Computed values

HSE06 predicts that Pb at the Al position in a sheet of AlCl3 (1-in-8 replacement) has an ionization energy of 7.40 eV. MACE-MPA-0 (machine-learned potential) predicts that monoclinic RhAgP2O8 [C2/m, monoclinic] has a V/N of 13.0 Å^3/atom. r²SCAN+rVV10 gives Zn at the Si position in epsilon-FeSi [P2_13, cubic] (1-in-16 replacement) (remark: doubtful: the moment doesn't fit the electron count, so bands are partly filled on this k-mesh) a net μ_spin per cell of 19.56 μB and a largest single-site spin moment (m_max) of 1.849 μB. r²SCAN0 gives a neutral Si vacancy (site 5 of 6) in GeSi5 [C2] (48-atom cell) (remark: doubtful) a calculated widest DOS gap near the Fermi level E_F of 1.272 eV and a calculated occupied-unoccupied gap of 1.272 eV. vdW-DF3-opt1 predicts that the (11-20) surface plane of rhombohedral VZrCN [R-3m, rhombohedral] (slab thickness = 7.7 Å) (remark: doubtful: it includes the strain energy of another functional's geometry) has a specific surface energy of 2.74 J/m^2. r2SCAN predicts that the (001) surface plane of monoclinic Ti2IrO5 [C2/m, monoclinic] (slab thickness = 9.7 Å) has a magnetic moment per atom of 0.12 μ_B/atom. PET-OMat-S (machine-learned potential) gives IrPd5 [Amm2] a V/N of 15.2 Å^3/atom. MS-PBEl predicts that monoclinic PbZrO3 [P2_1/c, monoclinic] (remark: doubtful: it includes the strain energy of another functional's geometry) has a formation energy of -2.40 eV per atom. PET-MAD-S 1.6 (machine-learned potential) predicts that orthorhombic Au8AgIn2 [Immm, orthorhombic] has a V/N of 19.2 Å^3/atom. optPBE-vdW predicts that Cu at the Rh position in cubic MgRhPtAl [F-43m, cubic] (1-in-8 replacement) has an average DOS within approximately ±0.4 eV of the Fermi level of 0.412 states/eV per atom. r²SCAN+D3(BJ) gives monoclinic Hf3SnS4Se2Te2 [Cm, monoclinic] a density of 6.412 g/cm3, a ⟨d_NN⟩ of 2.602 Å, a cell parameter a of 12.61 Å, a lattice parameter b of 7.498 Å, a c of 9.054 Å and an angle between the a and c axes of the conventional cell of 133.7 deg. r²SCAN+rVV10 predicts that a neutral Se-site vacancy (site 7 of 7) in monoclinic WMo3Se7Te [Pm, monoclinic] (supercell size: 24 atoms) has an average displacement of first-nearest-neighbor atoms away from the defect site of -0.044 Å and a maximum host-atom displacement Δr_max of 0.064 Å. HSE06+BSE gives monoclinic Cd2Ta2O7 [C2/m, monoclinic] a median photon energy hν for optical transitions of 8.095 eV. r2SCAN gives the (11-20) surface of CoNi3Cu2 [P3m1] (7.4 Å film) a calculated E_g of 0.00 eV. HSE06 predicts that S substituting for O in ferroelectric LiTaO3 [R3c] (1 in 24) has a cell parameter a of 5.196 Å, a c of 13.96 Å, a ⟨d⟩ from the doped site to its 4 NNs of 2.346 Å and a lattice volume change on a per-atom basis of 3.692 %. r2SCAN gives orthorhombic CdZnSe2 [Pmn2_1, orthorhombic] a K_0 of 58 GPa. HSE06 predicts that MgCdTe2 [Cm] (remark: doubtful: it includes the strain energy of another functional's geometry) has a formation energy of -0.81 eV per atom. PET-MAD-S 1.6 (machine-learned potential) gives BaAg2Ge2 [Fmmm] a K_0 of 64 GPa. LDA predicts that W substituting for Mo (8-fold site) in TaMo4 [I4/mmm] (1 in 20) (remark: doubtful: it includes the strain energy of another functional's geometry) has a substitutional energy of -0.02 eV. PBEsol+D3(BJ) predicts that monoclinic CuGe2As3 [Cc, monoclinic] has a calculated E_g of 0.00 eV. HSE06 gives a neutral Nb vacancy (site 2 of 4) in Nb2AsP [C2] (36-atom cell) a calculated occupied-unoccupied gap of 0.000 eV. WC predicts that monoclinic MgHgS2 [Cm, monoclinic] (remark: doubtful: it includes the strain energy of another functional's geometry) has a formation energy of -0.87 eV per atom. PET-OMat-S (machine-learned potential) predicts that monoclinic Sn2Si5C4Ge3 [Cm, monoclinic] has a polycrystalline shear modulus in the Voigt-Reuss-Hill approximation of 61.15 GPa, a Hill Young's modulus E_H of 154.8 GPa, a ν_VRH of 0.265 and an estimated Vickers hardness (empirical correlation) of 9.233 GPa. r²SCAN+rVV10 predicts that W at the Re position in trigonal NiRe2O8 [P-3m1, trigonal] (1-in-6 replacement) has a net μ_spin per cell of 7 μB and a largest single-site spin moment (m_max) of 1.821 μB. r2SCAN predicts that the (11-20) surface plane of hexagonal CaLaPd4Ga2 [P-6m2, hexagonal] (slab thickness = 10.9 Å) has an electron work function of 3.58 eV. PBEsol gives the (100) surface plane of tetragonal YFeB [P4/nmm, tetragonal] (slab thickness = 7.0 Å) a magnetic moment per atom of 0.11 μ_B/atom. r²SCAN+SOC predicts that neutral antisite Al on the Nb sublattice in tetragonal NbAuAl2 [P4/mmm, tetragonal] (32-atom simulation cell, with respect to the elemental phases) has an E_f of 2.07 eV. r2SCAN gives monoclinic Sn4Ge6SiC [Cm, monoclinic] a transverse wave speed c_T in a polycrystalline solid of 2.820 km s⁻¹ and a Debye temperature (elastic) of 322.4 K. MACE-MPA-0 (machine-learned potential) gives MgZn4S4Se [Imm2] (remark: without LO-TO splitting) a highest phonon wavenumber at q = 0 (without LO–TO splitting) of 369 cm^-1. PBEsol predicts that Co3NiB4 [Cm] has a formation energy of -0.40 eV per atom. HISS gives a thin (010)-oriented layer of Pt5In (parent-cubic {110} orientation, thickness of about 8 Å, with replacement of the outermost platinum by rhodium) a calculated E_g of 0.00 eV. HSE06+D3(BJ) gives an isolated sheet of rhombohedral InGeTe [R-3m, rhombohedral] (2 ML) an E_vac − E_CBM of 4.79 eV.